First-principles data

r2SCAN+rVV10 run on C₆H₄B₂O₄ (Pbca) finished: ΔH_f = -0.63 eV atom⁻¹
r²SCAN run on Ba2Rh3 (P-3m1) finished: crystallographic density D_x = 5.98 g/cm^3, decomposition energy ΔE_d (compound minus competing phases) = 36 meV per atom, cohesive energy = 4.25 eV atom⁻¹, DOS at the Fermi level = 1.39 per eV per atom
r²SCAN run on Ba₁₆Cu₃₁InO₃₂ (101̄) surface (C2/m) (remark: perhaps lowered by a distortion) finished: E_surf = 0.74 J/m²
r2SCAN+rVV10 run on Ti₅In₂Al (I4/mcm) finished: theoretical bandgap energy = 0.00 eV
HSE06 run on CoHF₃ (P2₁/c) finished: theoretical bandgap energy = 5.17 eV
r2SCAN+D4 run on Te₂O₃F₂ (001) surface (P1̄) finished: ionization potential (IP) = 7.54 eV
HSE06 run on InTeS (P2₁/c) finished: theoretical smallest valence-to-conduction band separation at the same k-point = 1.04 eV
r²SCAN run on Mn₂Ni (Pnma) finished: energy of the FM state above the lowest magnetic order (collinear or noncollinear) = 59 meV per magnetic atom
r²SCAN run on ScTiAs (I4/mmm) finished: mean surface energy of the equilibrium morphology = 1.42 J/m², flatness of the equilibrium crystal shape = 1.182, elongation of the equilibrium crystal shape = 1, sphericity of the Wulff shape = 0.93, formation energy of a 5-nanometer particle = -0.905 eV atom⁻¹
r²SCAN run on Ba₂Ti₅O₉ (100) surface (P4/mmm) finished: r2SCAN-calculated hydrogen adsorption energy ΔE_H = -0.805 eV
r2SCAN+rVV10 run on SrMg₄Pd₂ (P4₂/mnm) finished: bulk modulus = 56 GPa
r2SCANh run on SrHg7Zn8S16 (P1) finished: theoretical band gap with SOC = 1.55 eV, crystallographic density D_x = 5.71 g/cm^3, decomposition energy ΔE_d (compound minus competing phases) = 89 meV per atom
HSE06 run on Cu2Ga2TeS3 (C2) finished: mean atomic volume = 20.9 Å³/atom
r2SCAN+rVV10 run on AcSb (Fm3̄m) (remark: without spin-orbit coupling) finished: theoretical bandgap energy = 0.00 eV
r²SCAN run on NpSc₅Ru₆ (010) surface (Cmmm) finished: r2SCAN energy change on adsorption of H₂O without dissociation = -0.91 eV
r²SCAN run on La₂PdCu₅ (P2₁/m), elements: metals finished: lowest antisite pair formation energy = 0.00 eV